| formula | symmetry | system | theory | N↑ − N↓ summed over all C atoms [electrons] | N↑ − N↓ summed over all O atoms [electrons] | N↑ − N↓ summed over all Si atoms [electrons] |
|---|---|---|---|---|---|---|
| 4H-SiC | P6₃mc | O_C–V_C center, 4H polytype, charge -1, spin 1/2, on the hexagonal site of C and the quasi-cubic site of C, about Cs symmetry | PBEsol on HSE06 geometries | 0.33 | 0.03 | 0.64 |